The 119Sn Mössbauer spectrum of KSrSnCl5 (space group C2/c) was studied in r²SCAN+rVV10, where its isomer shift against CaSnO3 or SnO2 (Sn) equals 3.91 mm/s, its quadrupole splitting (Sn) equals 0.83 mm/s, its field gradient Vzz (Sn) equals -9.86 ×10²¹ V/m² and its field gradient's asymmetry (Sn) equals 0.36.

Within DFT (r2SCAN), the 119Sn Mössbauer spectrum of BiCoSnO5 (space group C2/c) is found to have an isomer shift against CaSnO3 or SnO2 (Sn) of 0.15 mm/s, a quadrupole splitting (Sn) of -0.75 mm/s, a field gradient Vzz (Sn) of 8.64 ×10²¹ V/m² and a field gradient's asymmetry (Sn) of 0.51.

Within DFT (r2SCAN), the 119Sn Mössbauer spectrum of CuPuSnS3 (space group P21/m) is found to have an isomer shift against CaSnO3 or SnO2 (Sn) of 3.65 mm/s, a quadrupole splitting (Sn) of 0.69 mm/s, a field gradient Vzz (Sn) of -8.32 ×10²¹ V/m² and a field gradient's asymmetry (Sn) of 0.07.

The 119Sn Mössbauer spectrum of LiLaSnTe3 (space group P21/m) was studied in r²SCAN+rVV10, where its isomer shift against CaSnO3 or SnO2 (Sn) equals 3.70 mm/s, its quadrupole splitting (Sn) equals 0.46 mm/s, its field gradient Vzz (Sn) equals -5.41 ×10²¹ V/m² and its field gradient's asymmetry (Sn) equals 0.46.

Within DFT (r2SCAN), Sn-119 Mossbauer data on Mg4RhSn2 (space group Cmmm, orthorhombic) is found to have an isomer shift against CaSnO3 or SnO2 (Sn) of 1.83 mm/s, a quadrupole splitting (Sn) of -0.27 mm/s, a field gradient Vzz (Sn) of 2.88 ×10²¹ V/m² and a field gradient's asymmetry (Sn) of 0.94.

Within DFT (r2SCAN), Sn-119 Mossbauer data on Sc2SnP (space group R-3m, rhombohedral) is found to have an isomer shift against CaSnO3 or SnO2 (Sn) of 2.16 mm/s, a quadrupole splitting (Sn) of 2.64 mm/s, a field gradient Vzz (Sn) of -31.8 ×10²¹ V/m² and a field gradient's asymmetry (Sn) of 0.00.

Within r²SCAN+rVV10, the 119Sn Mössbauer spectrum of Rb2PbSnCl6 (space group P21/c) is found to have an isomer shift against CaSnO3 or SnO2 (Sn) of 4.31 mm/s, a quadrupole splitting (Sn) of -0.09 mm/s, a field gradient Vzz (Sn) of 1.02 ×10²¹ V/m² and a field gradient's asymmetry (Sn) of 0.75.

Within r²SCAN+rVV10, Sn-119 Mossbauer data on KAcSn2Cl8 (space group P-1, triclinic) is found to have an isomer shift against CaSnO3 or SnO2 (Sn) of 3.93 mm/s, a quadrupole splitting (Sn) of 1.15 mm/s, a field gradient Vzz (Sn) of -13.8 ×10²¹ V/m² and a field gradient's asymmetry (Sn) of 0.16.

Sn-119 Mossbauer data on Hf3Ru4Sn (space group Pmmm, orthorhombic) was studied in DFT (r2SCAN), where its isomer shift against CaSnO3 or SnO2 (Sn) equals 1.22 mm/s, its quadrupole splitting (Sn) equals -0.79 mm/s, its field gradient Vzz (Sn) equals 9.24 ×10²¹ V/m² and its field gradient's asymmetry (Sn) equals 0.39.

Sn-119 Mossbauer data on TiSnS4 (space group P2/m, monoclinic) was studied in r²SCAN+rVV10, where its isomer shift against CaSnO3 or SnO2 (Sn) equals 1.10 mm/s, its quadrupole splitting (Sn) equals -0.50 mm/s, its field gradient Vzz (Sn) equals 6.05 ×10²¹ V/m² and its field gradient's asymmetry (Sn) equals 0.08.

Within DFT (r2SCAN), Sn-119 Mossbauer data on Tl2Cr2SnS6 (space group P-31m, trigonal) is found to have an isomer shift against CaSnO3 or SnO2 (Sn) of 1.27 mm/s, a quadrupole splitting (Sn) of -0.21 mm/s, a field gradient Vzz (Sn) of 2.50 ×10²¹ V/m² and a field gradient's asymmetry (Sn) of 0.24.

The 119Sn Mössbauer spectrum of Ca4PbSn (space group P4/mmm) was studied in DFT (r2SCAN), where its isomer shift against CaSnO3 or SnO2 (Sn) equals 1.75 mm/s, its quadrupole splitting (Sn) equals 0.01 mm/s, its field gradient Vzz (Sn) equals -0.147 ×10²¹ V/m² and its field gradient's asymmetry (Sn) equals 0.00.

Within r²SCAN+rVV10, the 119Sn Mössbauer spectrum of Rb2Tl2SnCl6 (space group C2/m) is found to have an isomer shift against CaSnO3 or SnO2 (Sn) of 4.34 mm/s, a quadrupole splitting (Sn) of -0.06 mm/s, a field gradient Vzz (Sn) of 0.67 ×10²¹ V/m² and a field gradient's asymmetry (Sn) of 0.94.

Within DFT (r2SCAN), the 119Sn Mössbauer spectrum of Ni14ZnSn (space group P4/mmm) is found to have an isomer shift against CaSnO3 or SnO2 (Sn) of 1.35 mm/s, a quadrupole splitting (Sn) of -0.22 mm/s, a field gradient Vzz (Sn) of 2.70 ×10²¹ V/m² and a field gradient's asymmetry (Sn) of 0.00.

Within r²SCAN+rVV10, Sn-119 Mossbauer data on In5Sn2Bi4 (space group P2/m, monoclinic) is found to have an isomer shift against CaSnO3 or SnO2 (Sn) of 2.52 mm/s, a quadrupole splitting (Sn) of 0.66 mm/s, a field gradient Vzz (Sn) of -7.94 ×10²¹ V/m² and a field gradient's asymmetry (Sn) of 0.13.

The 119Sn Mössbauer spectrum of Sr2Pd4SnGe3 (space group P-4m2) was studied in DFT (r2SCAN), where its isomer shift against CaSnO3 or SnO2 (Sn) equals 1.91 mm/s, its quadrupole splitting (Sn) equals 1.46 mm/s, its field gradient Vzz (Sn) equals -17.6 ×10²¹ V/m² and its field gradient's asymmetry (Sn) equals 0.00.